Simulation summary

## Ba2MnAs2O8 [C2/m]
PBE+U results
a-axis length: 12.57 Å
cell parameter along the b axis: 5.549 Å
length of lattice vector c: 7.134 Å
angle β between the conventional lattice vectors a and c: 106.4 deg

## SnSi5C4Ge2 [P3m1]
PBEsol results
a-axis length: 3.348 Å
length of lattice vector c: 17.60 Å
crystal density: 4.399 g/cm³
mean nearest-neighbour distance: 2.030 Å